| formula | symmetry | functional | electron density of states mass [m_e] | effective density of conduction states at 300 K [per cm³] | distance to the next conduction band [eV] | hole mass [m_e] | hole density of states mass [m_e] | effective density of valence states at 300 K [per cm³] |
|---|---|---|---|---|---|---|---|---|
| tetragonal LaGaO3 | P4/mbm, #127 | r²SCAN | 0.61 | 1.2e+19 | 0.41 | 1.1 | 1.1 | 2.7e+19 |